Simulation summary

Calculations on Na₉Ga₄ (Cmcm) ((001) in-plane biaxial strain of +3%) with DFT-r2SCAN yield a strain normal to the (001) plane of -0.332 %.

Calculations on EuZn₃ (Fm-3m) with PET-OMat-S (machine-learned potential) (remark: without LO-TO splitting) yield a highest zone-center phonon frequency of 154 cm-1.